DFT results

When V9GaGeSi [Pmm2] is calculated with DFT (r2SCAN), the V 3d contribution to N(EF) in states per eV per V atom is 1.32, the Ga 4s contribution to N(EF) in states per eV per Ga atom is 0.017, the Ga 4p contribution to N(EF) in states per eV per Ga atom is 0.29, the Ge 4s contribution to N(EF) in states per eV per Ge atom is 0.017, the Ge 4p contribution to N(EF) in states per eV per Ge atom is 0.19 and the Si 3p contribution to N(EF) in states per eV per Si atom is 0.17. We ran r²SCAN+rVV10 on ZnScInTe3 [Pnma] and found that its size of the Sc NMR quadrupolar coupling CQ is 2.90 MHz, its highest nuclear quadrupole resonance frequency of scandium is 0.563 MHz, its Vzz(In) is 4.59 ×10²¹ V/m², its electric field gradient asymmetry η at the indium nucleus is 0.05, its size of the In NMR quadrupolar coupling CQ is 85.7 MHz and its highest nuclear quadrupole resonance frequency of indium is 14.3 MHz. When Cu2AgZn6 [C2/m] is calculated with DFT (r2SCAN), the small-sphere absorption in water over the 400–700 nm range is 11 μm²/μm³ and the small-sphere absorption in water over the 700–1350 nm range is 3.5 μm²/μm³. When InSnBr2F [P21/m] is calculated with r²SCAN+rVV10, the m*h,b is 0.38 m0, the mh at 5° to [100] is 0.53 m0 and the hole effective mass at 5° from the c* axis is 6.5 m0. When Cu3B6O12·H2O [Fdd2] is calculated with r²SCAN+U, the energy above hull (E_hull) is 21 meV atom⁻¹ and the ρ_calc is 4.09 g/cm^3. When FeNi15Cu4 [P4/mmm] is calculated with DFT (r2SCAN), the resistivity × MFP, worst axis is 10.2 ×10⁻¹⁶ Ω m² and the spin polarization of the current is 66 %. We ran hybrid DFT (HSE06) on Hg2AsCl2 [C2/m] and found that its calculated band-gap energy is 2.2 eV. When LaCeH4 [P4/mmm] is calculated with DFT (r2SCAN), the mean La Bader volume is 24.1 Å3, the mean Ce Bader volume is 23.3 Å3 and the mean H Bader volume is 10.2 Å3. When Na2In2As3 [C2/m] is calculated with r²SCAN+rVV10, the mean Na Bader volume is 9.8 Å3, the mean In Bader volume is 23.2 Å3 and the mean As Bader volume is 35.3 Å3. When Pd8Au2Te [Immm] is calculated with DFT (r2SCAN), the Vzz(Te) is 15.7 ×10²¹ V/m² and the electric field gradient asymmetry η at the tellurium nucleus is 0.24. We ran DFT (r2SCAN) on SrGdCuSe2S [Cmcm] and found that its Vzz(Sr) is 1.95 ×10²¹ V/m², its electric field gradient asymmetry η at the strontium nucleus is 0.88, its size of the Sr NMR quadrupolar coupling CQ is 14.4 MHz, its highest nuclear quadrupole resonance frequency of strontium is 2.24 MHz, its Vzz(Gd) is -1.60 ×10²¹ V/m² and its electric field gradient asymmetry η at the gadolinium nucleus is 0.95. We ran DFT (r2SCAN) on YPtZnAl2 [I4mm] and found that its interband contribution to ε2 at 3 eV is 11 and its interband contribution to ε2 at 5 eV is 8.0.